1. Ga on As's site near the interface of Al2O3 on cation-terminated In0.5Ga0.5As(001), 2.6 Å into the In0.5Ga0.5As from interface 1, the upper cation-terminated (001) face of In0.5Ga0.5As against Al2O3, at a site bonded to 2 Ga + 2 In: r2SCAN (remark: one site in one model; includes a wider rearrangement of the stack; not converged with the cell's size; its depth differs with its charge; the same calculation in HSE06 missed its lab check) defect transition level (+2/0) above E_V of In0.5Ga0.5As 0.05 eV